Formula, Symmetry, System, Theory, Density of states within about 0.4 eV of the Fermi level [states/eV per atom], Spin polarisation near the Fermi level [%], Net spin moment of the cell [μB], Largest spin moment on one atom [μB]
Heusler TiCo2Al, Fm-3m, "W substituting for Ti, 1 in 8", DFT-PBEsol, 0.583, 36.64, 9.867, 0.724